When the reaction Ti(CH3CH(CH3)O)2(NH)* → Ti(CH3CH(CH3)O)2N* + H* on N/Ti-terminated TiN(100) is calculated with rev-vdW-DF2 (remark: this method missed its lab check), the activation barrier from the adsorbed reactant is 1.21 eV.
When the reaction 3 Rh(CH2CHCH2)(CO)2(g) + 4 SiH3N(CH3)2(g) → Rh3Si4(s) + 3 CH3CHCH2(g) + 4 HN(CH3)2(g) + 6 CO(g) + 5/2 H2(g) is calculated with rev-vdW-DF2 (remark: this method missed its lab check, putting depositions too far uphill), the electronic reaction energy is -2.58 eV, the reaction free energy with each gas at 1 bar (200 °C) is -7.65 eV, the reaction free energy with each gas at 1 bar (300 °C) is -8.72 eV and the reaction free energy with each gas at 1 bar (400 °C) is -9.76 eV.
We ran optB88-vdW//rev-vdW-DF2 on CO2(ads) on O-precovered Rh(211) with an O areal density of 15.0 × 10^14 cm⁻² (1.07 nm² surface supercell) (remark: the same calculation in rev-vdW-DF2 missed its lab check on clean surfaces; the surface itself rearranges; the search may have missed a lower arrangement of the layer) and found that its adsorption energy (negative if bound) is -0.32 eV.
When Ge on C's site in 3C-SiC in F-43m (neutral, 1e20 defects/cm³) is calculated with HSE06 (partly with r2SCAN force constants) + T-matrix and Boltzmann transport (remark: the same calculation in r2SCAN missed its lab check; may not be converged in the phonon mesh), the reduction of the lattice thermal conductivity at 300 K is 59 % and the added thermal resistivity at 300 K is 2.6 m K/kW.
When a surface Ta atom (bonded to H and 5 N; 0.5 Å below the adsorbate-free surface's top heavy atom) beside reacted HBr (split into Br (on Ta) and H (on Ta)) on bare cubic TaN(100), distorted (coverage 0.65 per nm²) is calculated with RPBE ΔSCF on r2SCAN+rVV10 geometries (remark: its lab check passed, but had no case like this; the thin slab distorts; the surface is metastable, as it has a lower form; the slab is probably too thin, so it may be 0.4 eV off; other products may be lower), the core-level Ta 4f7/2 binding-energy shift (relative to the substrate's own line) is -0.28 eV.
We ran transition-state theory with Eckart tunneling on PBE0-D3(BJ)//ωB97X-D3(BJ) on the gas-phase ligand exchange NiCp2 + AlH3 → NiHCp + AlH2Cp (remark: not checked against measurements; in ωB97M-V at 300 °C it's limited by the products' separation, so only an upper bound; overstated, as the saddle lies below the reactants) and found that its log10 of the rate constant in cm³ molecule⁻¹ s⁻¹ (100 °C, high-pressure limit) is -17.4, its log10 of the rate constant in cm³ molecule⁻¹ s⁻¹ (200 °C, high-pressure limit) is -15.0, its log10 of the rate constant in cm³ molecule⁻¹ s⁻¹ (300 °C, high-pressure limit) is -13.5 and its log10 of the rate constant in cm³ molecule⁻¹ s⁻¹ (400 °C, high-pressure limit) is -12.7.
When the first transition state in the aqueous cleavage of the Ga-O bond of Ga(OH)2(H2O)-OIn(OH)2(H2O) (a cluster model of an oxide of In, Ga, Zn or Sn, such as IGZO or ITO) by HCl (3 further explicit waters, etchant at 1 mol/L, its parts already together, a path on which the metal first binds the new group; at this point: Ga-Cl forms) is calculated with B3LYP-D4/C-PCM (remark: the vibrations don't confirm a saddle), the Ga-O distance (bond to the leaving group) is 1.912 Å, the magnitude of the imaginary frequency is 24 cm-1, the Ga-Cl distance (forming bond) is 3.329 Å and the angle between the forming bond and the bond to the leaving group is 156 degrees.
When zinc-blende-type GaN alloyed with Sr and Zr at cation fractions of 8.33% and 8.33%, respectively (fully relaxed, single Ga40Sr4Zr4N48 SQS) is calculated with HSE06 on r2SCAN+rVV10 geometries (remark: not checked against measurements), the energy relative to the wurtzite phase is 34.6 meV per formula unit.
We ran ωB97M-V//r2SCAN+rVV10 on the reaction O-Hf(NEtMe)3* + N2H4 → O-Hf(NEtMe)2(NHNH2)* + HNEtMe (co-reactant's ligand exchange; following O-H* + Hf(NEtMe)4 → O-Hf(NEtMe)3* + HNEtMe; the grafted Hf is bonded to one O and one OH of the surface) on α-cristobalite SiO2(101) terminated by 4.9 non-geminal single silanol groups per nm² (surface cell area 1.63 nm²) (remark: r2SCAN+rVV10 missed its lab check on barriers; a barrierless path may exist; a higher saddle may lie on the way; a lower path may exist; other bonds change too) and found that its reverse barrier (from the adsorbed products) is 1.53 eV.
When SiH2Cl2 adsorbate on an unpassivated Si0.5Ge0.5(100) substrate, p(2×2) buckled-dimer reconstruction (coverage 0.82 per nm², reacted: split into SiH2Cl (on Ge) and Cl (on Si), 1 Si-Cl bond opened) is calculated with ωB97M-V//r2SCAN+rVV10 (remark: the same calculation in r2SCAN+rVV10 missed its lab check; one random arrangement of the alloy; other products may be lower), the reactive adsorption energy from the gas (negative if exothermic) is -2.20 eV.
When gaseous Ir(OAc)⁻ (doublet, rearranged, anion of: (acetato)iridium) is calculated with ωB97M-V//ωB97X-D3(BJ) (remark: a ground state's spin is unsure), the electronic energy of the quartet relative to the doublet is 0.05 eV.
When antipolar o-ZrO2 (Pbca) with 3.12% Sr cation substitution compensated by 1.56% vacancies on the O sublattice (εxx = εyy = +1% referred to the polar phase's (111) plane, this phase's own lowest-energy orientation, one SQS realization, Zr31SrO63) is calculated with r2SCAN+rVV10, the volume per cation site is 34.48 Å³ and the mean in-plane stress (positive if tensile) is 4.3 GPa.
When Co interstitial in a-Si3N4 (in the 0 charge state, mean over the most stable site of each cell) is calculated with r²SCAN (remark: not checked against measurements; a learned potential made the glass; the guest binds to a flaw of the glass in some cells), the solution energy (against bulk Co) is 1.30 eV and the solution energy (against a free Co atom) is -3.33 eV.
We ran HSE on C at the N position (CN) in beta-Si3N4 in P63/m (lowest-energy configuration for each charge state) (remark: not checked against measurements) and found that its change in formation energy at a hydrostatic volume change of -1.5% (charge +1, Fermi level at the valence band top) is 31 meV, its change in formation energy at a hydrostatic volume change of +1.5% (charge +1, Fermi level at the valence band top) is -36 meV, its change in formation energy at -2% biaxial strain in the (001) plane (charge +1, Fermi level at the valence band top) is 431 meV, its change in formation energy at +2% biaxial strain in the (001) plane (charge +1, Fermi level at the valence band top) is -506 meV, its change in formation energy at -1% strain under uniaxial stress along [100] in the most favourable orientation (charge +1, Fermi level at the valence band top) is 67 meV and its change in formation energy at +1% strain under uniaxial stress along [100] in the most favourable orientation (charge +1, Fermi level at the valence band top) is -69 meV.
We ran ωB97M-V//ωB97X-D3(BJ) on the gas-phase dissociation Mo(cod)(CO)3⁻ → Mo(cod)(CO)2⁻ + CO (cod: 1,5-cyclooctadiene) (remark: not checked against measurements) and found that its dissociation energy at 0 K is 2.09 eV.
When ilmenite-type SrSnO3 (stress-free, space group R-3) is calculated with HSE06 on r2SCAN+rVV10 geometries (remark: not checked against measurements; the ilmenite-type cell's phonons weren't tested), the computed band gap is 4.6 eV.